Simulation summary

When the reaction BCl3 → BCl2* + Cl* (dissociative adsorption) on bare α-quartz SiO2(0001), closed by siloxane bridges (1.44 nm² cell) is calculated with r2SCAN+rVV10, the B-O distance at the transition state (a bond that the reaction forms) is 1.36 Å, the Cl-Si distance at the transition state (a bond that the reaction forms) is 2.08 Å, the B-Cl distance at the transition state (a bond that the reaction breaks) is 2.71 Å and the O-Si distance at the transition state (a bond that the reaction breaks) is 2.61 Å.